Computed values

DFT-PBE predicts that Al4AsSb3 in P-4m2 (remark: doubtful) has a mean electronic relative permittivity of 11.95. DFT-r2SCAN gives VMoC2 in P4/mmm, tetragonal an energy of formation of -0.24 eV per atom. DFT-PBE predicts that Ti2GaAl in P4/mmm, tetragonal (+2.25% isotropic strain within the (001) plane) has a lattice constant a of 2.890 Å, a lattice constant c of 7.832 Å, a density of 4.886 g/cm³, a mean distance to the nearest neighbour of 2.819 Å, a shortest distance from Ti to its first shell of neighbours of 2.808 Å and a longest distance from Ti to its first shell of neighbours of 2.890 Å. rev-vdW-DF2 gives Sn8C7Ge in P3m1, trigonal a density of states within about 0.4 eV of the Fermi level of 0.135 states/eV per atom. DFT-PBE gives α-boron oxide a calculated band gap of 6.32 eV. In experiments on it, the band gap is 9.0 eV (α, hexagonal). DFT-PBE predicts that TiTaSi2 in Immm, orthorhombic (+2% isotropic strain within the (010) plane) has a volume of 15.6 Å³ per atom. DFT-PBE predicts that Pt2SiGe in Pmc21 (+0.75% uniaxial strain along [100]) has a density of states within about 0.2 eV of the Fermi level of 0.245 states/eV per atom, an energy relative to the unstrained cell of 0.302 meV/atom and a uniaxial stress, positive in tension of 0.921 GPa. PBE+D3(BJ) gives PtSeTe in P3m1 an elastic constant C33 of 76.14 GPa and an elastic constant C44 of 46.45 GPa. PBE+D3(BJ) predicts that WMo2VS8 in Imm2, orthorhombic (+2.25% [001]/[010] shear strain) has a calculated band gap of 0.00 eV. MACE-MPA-0 (machine-learned potential) predicts that LaNaTi2O6 in P4/mmm, tetragonal has an elastic constant C44 of 86.46 GPa. DFT-PBE gives Hf3NbO8 in P2/m, monoclinic a calculated band gap of 0.00 eV. DFT-PBEsol predicts that Zn4Hg2SeSTe4 in C2, monoclinic has an energy of formation of -0.34 eV per atom.